Task: estimate the hybrid DFT (HSE06) result for GaSn₂Bi in I4̄2d.
Answer: calculated band gap 0.0 eV

Task: estimate the DFT (r2SCAN) result for Y₂Pt₅B in Cm.
Answer: field gradient Vzz (B) 0.94 ×10²¹ V/m², field gradient's asymmetry (B) 0.13, quadrupole coupling size (B) 0.918 MHz and highest NQR line (B) 0.460 MHz